| formula | system | method | result |
|---|---|---|---|
| second intermediate in the aqueous cleavage of the Si-O bond of Si(OSiH3)3-OH (a cluster model of SiO2) by HF with HCl | 3 further explicit waters, etchant at 1 mol/L, its parts already together, associative path; at this point: adduct | ωB97M-V/SMD//B3LYP-D4 | WBI(Si–O_leaving) 0.67; IAO charge on the central Si atom 1.92 e; IAO charge on the leaving O -0.84 e; WBI of the newly formed Si–F bond 0.51 |
| second transition state in the aqueous cleavage of the Si-O bond of Si(OH)F2-OSiH3 (a cluster model of SiO2) by F⁻ with NH4⁺ | 3 further explicit waters, etchant at 1 mol/L, its parts already together, associative path; at this point: Si-O forms | ωB97M-V/SMD//B3LYP-D4 | WBI(Si–O_leaving) 0.65; IAO charge on the central Si atom 1.98 e; IAO charge on the leaving O -1.03 e; WBI(Si–O, forming) 0.09 |
| second transition state in the aqueous cleavage of the Si-O bond of Si(OH)3-OPO(OH)2 (a cluster model of phosphosilicate glass) by OH⁻ | 3 further explicit waters, etchant at 1 mol/L, associative path; at this point: Si-O breaks | ωB97M-V/SMD//B3LYP-D4 | WBI(Si–O_leaving) 0.25; IAO charge on the central Si atom 1.89 e; IAO charge on the leaving O -1.04 e |
| first intermediate for Si-O bond breaking with aqueous NH2O⁻ as the etching species (SiO2 represented by the Si(OH)F2-OSiH3 cluster) | 3 further explicit waters, etchant at 1 mol/L, associative path; at this point: adduct | ωB97M-V/SMD//B3LYP-D4 | WBI(Si–O_leaving) 0.68; IAO charge on the central Si atom 1.93 e; IAO charge on the leaving O -1.02 e |
| first intermediate (IM1) of the aqueous SiF3-OSi(OH)3 + HF reaction (Si–O cleavage, SiO2 cluster model) | 3 further explicit waters, etchant at 1 mol/L, associative path; at this point: adduct | ωB97M-V/SMD//B3LYP-D4 | WBI(Si–O_leaving) 0.67; IAO charge on the central Si atom 2.06 e; IAO charge on the leaving O -1.03 e |
| the transition state in the aqueous cleavage of the Si-O bond of Si(CH3)2(OH)-OH (a cluster model of a low-k organosilicate) by H3PO4 | 3 further explicit waters, etchant at 1 mol/L, direct path with no adduct; at this point: Si-O forms, Si-O breaks and 2 H transfers | ωB97M-V/SMD//B3LYP-D4 | WBI(Si–O_leaving) 0.49; IAO charge on the central Si atom 1.68 e; IAO charge on the leaving O -0.71 e; WBI(Si–O, forming) 0.16 |
| the first transition state in the aqueous cleavage of the Si-O bond of Si(OH)F2-OH by OH⁻ | 3 further explicit waters, etchant at 1 mol/L, associative path; at this point: Si-O forms and H transfer | ωB97M-V/SMD//B3LYP-D4 | WBI(Si–O_leaving) 0.79; IAO charge on the central Si atom 1.99 e; IAO charge on the leaving O -0.94 e; WBI(Si–O, forming) 0.22 |
| first intermediate in the aqueous cleavage of the Si-O bond of Si(OH)3-OH by HF with HCl | 3 further explicit waters, etchant at 1 mol/L, its parts already together, associative path; at this point: adduct | ωB97M-V/SMD//B3LYP-D4 | WBI(Si–O_leaving) 0.68; IAO charge on the central Si atom 1.93 e; IAO charge on the leaving O -0.88 e; WBI of the newly formed Si–F bond 0.49 |
| first intermediate in the aqueous cleavage of the Si-O bond of SiF3-OSi(CH3)3 (a cluster model of a silylated oxide or low-k film) by F⁻ | 3 further explicit waters, etchant at 1 mol/L, associative path; at this point: adduct | ωB97M-V/SMD//B3LYP-D4 | WBI(Si–O_leaving) 0.70; IAO charge on the central Si atom 2.04 e; IAO charge on the leaving O -1.00 e |
| first intermediate in the aqueous cleavage of the Si-O bond of Si(OH)2F-OSiH3 (a cluster model of SiO2) by HF with H3PO4 | 3 further explicit waters, etchant at 1 mol/L, its parts already together, associative path; at this point: adduct | ωB97M-V/SMD//B3LYP-D4 | WBI(Si–O_leaving) 0.70; IAO charge on the central Si atom 1.95 e; IAO charge on the leaving O -1.02 e |
| first transition state in the aqueous cleavage of the Si-O bond of Si((CH2)3NH2)(OH)2-OSiH3 (a cluster model of a low-k film or a silane's monolayer) by HF2⁻ | 3 further explicit waters, etchant at 1 mol/L, associative path; at this point: Si-F forms | ωB97M-V/SMD//B3LYP-D4 | WBI(Si–O_leaving) 0.63; IAO charge on the central Si atom 1.79 e; IAO charge on the leaving O -1.03 e; WBI(Si–F, forming) 0.21 |
| third transition state in the aqueous cleavage of the Si-O bond of SiF3-OSi(OH)3 (a cluster model of SiO2) by F⁻ | 3 further explicit waters, etchant at 1 mol/L, associative path; at this point: 3 H transfers | ωB97M-V/SMD//B3LYP-D4 | WBI(Si–O_leaving) 0.47; IAO charge on the central Si atom 1.96 e; IAO charge on the leaving O -1.00 e |
| SiO2 cluster model SiF3-OSiF3 in the intermediate state of its Si–O bond-breaking reaction with OH⁻ in water | 3 further explicit waters, etchant at 1 mol/L, associative path; at this point: adduct | ωB97M-V/SMD//B3LYP-D4 | WBI(Si–O_leaving) 0.59; IAO charge on the central Si atom 2.01 e; IAO charge on the leaving O -1.03 e |
| fourth transition state in the aqueous cleavage of the Si-O bond of Si(OH)F2-OH by acid hydrolysis with H3O⁺ | 3 further explicit waters, etchant at 1 mol/L, associative path; at this point: Si-O breaks | ωB97M-V/SMD//B3LYP-D4 | WBI(Si–O_leaving) 0.11; IAO charge on the central Si atom 2.06 e; IAO charge on the leaving O -0.77 e |
| the fourth transition state in the aqueous cleavage of the Si-O bond of SiF3-OSi(OH)3 (a cluster model of SiO2) by H2F3⁻ | 3 further explicit waters, etchant at 1 mol/L, associative path; at this point: Si-O breaks and H transfer | ωB97M-V/SMD//B3LYP-D4 | WBI(Si–O_leaving) 0.03; IAO charge on the central Si atom 2.09 e; IAO charge on the leaving O -0.93 e |
| second transition state in the aqueous cleavage of the Si-O bond of Si(OH)2-O in the ring Si(OH)2O(SiH2O)4 (a cluster model of SiO2) by HF with H3O⁺ | 3 further explicit waters, etchant at 1 mol/L, its parts already together, associative path; at this point: H transfer | ωB97M-V/SMD//B3LYP-D4 | WBI(Si–O_leaving) 0.50; IAO charge on the central Si atom 1.92 e; IAO charge on the leaving O -0.97 e |
| transition state 1 in the aqueous-phase Si–O scission of the SiO2 model cluster SiF3-OSi(OH)3 by HF | 3 further explicit waters, etchant at 1 mol/L, associative path; at this point: Si-F forms and H transfer | ωB97M-V/SMD//B3LYP-D4 | WBI(Si–O_leaving) 0.76; IAO charge on the central Si atom 2.10 e; IAO charge on the leaving O -1.02 e; WBI(Si–F, forming) 0.18 |
| the first intermediate in the aqueous cleavage of the Si-O bond of SiF3-OSi(OH)2F (a cluster model of SiO2) by HF2⁻ | 3 further explicit waters, etchant at 1 mol/L, associative path; at this point: adduct | ωB97M-V/SMD//B3LYP-D4 | WBI(Si–O_leaving) 0.67; IAO charge on the central Si atom 2.06 e; IAO charge on the leaving O -1.03 e |
| the third intermediate in the aqueous cleavage of the Si-O bond of Si(OSiH3)F2-OSiH3 (a cluster model of SiO2) by HO2⁻ (keeping its O-O bond) | 3 further explicit waters, etchant at 1 mol/L, associative path; at this point: adduct | ωB97M-V/SMD//B3LYP-D4 | WBI(Si–O_leaving) 0.31; IAO charge on the central Si atom 1.89 e; IAO charge on the leaving O -0.84 e |
| first intermediate (IM1) of the aqueous Si(OSiH3)F2-OSiH3 + HF reaction (Si–O cleavage, SiO2 cluster model) | 1 further explicit water, etchant at 1 mol/L, associative path; at this point: adduct | ωB97M-V/SMD//B3LYP-D4 | WBI(Si–O_leaving) 0.60; IAO charge on the central Si atom 2.00 e; IAO charge on the leaving O -0.95 e |
| first intermediate for Si-O bond breaking with aqueous H2PO4⁻ as the etching species (SiO2 represented by the Si(OH)3-OSiH3 cluster) | 3 further explicit waters, etchant at 1 mol/L, associative path; at this point: adduct | ωB97M-V/SMD//B3LYP-D4 | WBI(Si–O_leaving) 0.56; IAO charge on the central Si atom 1.86 e; IAO charge on the leaving O -1.05 e |
| second intermediate in the aqueous cleavage of the Si-O bond of SiF3-OSi(OH)3 (a cluster model of SiO2) by water (helped by NH4⁺) | 3 further explicit waters, etchant at 1 mol/L, associative path; at this point: adduct | ωB97M-V/SMD//B3LYP-D4 | WBI(Si–O_leaving) 0.66; IAO charge on the central Si atom 2.01 e; IAO charge on the leaving O -1.02 e |
| second transition state in the aqueous cleavage of the Si-O bond of Si(OCH2CH3)3-OCH2CH3 by acid hydrolysis with H3O⁺ | 3 further explicit waters, etchant at 1 mol/L, associative path; at this point: Si-O breaks and H transfer | ωB97M-V/SMD//B3LYP-D4 | WBI(Si–O_leaving) 0.22; IAO charge on the central Si atom 1.87 e; IAO charge on the leaving O -0.57 e |
| the first transition state in the aqueous cleavage of the Si-O bond of SiH2(OH)-OSiH3 (a cluster model of hydrogen silsesquioxane) by water (helped by H3PO4) | 3 further explicit waters, etchant at 1 mol/L, associative path; at this point: Si-O forms | ωB97M-V/SMD//B3LYP-D4 | WBI(Si–O_leaving) 0.65; IAO charge on the central Si atom 1.35 e; IAO charge on the leaving O -1.01 e; WBI(Si–O, forming) 0.17 |